Computed values

Y-doped polar orthorhombic HfO2 (Pca2₁) with Y on 6.25% of cation sites and charge-compensating vacancies on 1.56% of O sites, (001)-oriented film at 0% epitaxial strain, biaxial, one Hf30Y2O63 special quasirandom structure, uniform switching through the Pbcm phase, oxygen ions passing through the cation planes | HSE06 on r2SCAN+rVV10 geometries (remark: not checked against measurements) | polarization switching barrier: 194.0 meV per formula unit
the reaction Ru(MeCp)2* → Ru(cyclo[C(CH2)CHCHCHCH])(MeCp)* + H* on Ru(0001) precovered with 1.3 (MeCp) per nm², 1.59 nm² cell | harmonic transition-state theory on rev-vdW-DF2 (remark: this method missed its lab check on clean surfaces' barriers; any barrier to entering the layer is left out; may be too fast, as any rise to the separated fragments isn't counted) | base-10 logarithm of the reaction probability per incident gas molecule at 300 °C, if not blocked by the layer: -0.2